{"formula": "the aqueous cleavage of the Si-N bond of Si(OH)2F-NHSiH3 (a cluster model of silicon nitride) by HF with HCl", "case": "3 further explicit waters, etchant at 1 mol/L, its parts already together, associative path", "xc": "r2SCAN-D4/SMD//B3LYP-D4", "remark": "this method missed its lab check", "ΔG of the reactant complex vs. separated reactants (25 °C) [kJ mol⁻¹]": 13.4, "free energy of the Si–F bond-forming transition state TS1 relative to the isolated reactants at 25 °C [kJ mol⁻¹]": 29.4, "free energy of the adduct intermediate relative to the isolated reactants at 25 °C [kJ mol⁻¹]": -24.4, "free energy of the second transition state (Si–N bond breaking) relative to the isolated reactants at 25 °C [kJ mol⁻¹]": -13.8, "G_rel of the product complex (25 °C, reference: infinitely separated reactants) [kJ mol⁻¹]": -67.0}
{"formula": "the aqueous cleavage of the Si-C bond of Si(OH)3-CH3 (a cluster model of a low-k organosilicate) by HF2⁻", "case": "no further explicit waters, etchant at 1 mol/L, associative path", "xc": "ωB97M-V/SMD//B3LYP-D4", "remark": "this method missed its lab check; with so few waters the separated reactants lie too high, so the etchant seems too reactive", "ΔG of the reactant complex vs. separated reactants (25 °C) [kJ mol⁻¹]": -5.4, "free energy of the Si–F bond-forming transition state TS1 relative to the isolated reactants at 25 °C [kJ mol⁻¹]": 52.1, "free energy of the adduct intermediate relative to the isolated reactants at 25 °C [kJ mol⁻¹]": 27.0, "Gibbs free energy of TS2 (Si–C bond cleavage with H transfer) relative to the separated reactants at 25 °C [kJ mol⁻¹]": 135.9, "G_rel of the product complex (25 °C, reference: infinitely separated reactants) [kJ mol⁻¹]": -114.3}